Formula & Space group & Theory & Mean atomic volume [Å³ per atom] \\
\hline
orthorhombic HfSeI & Pmmn, No. 59 & rev-vdW-DF2 & 28 \\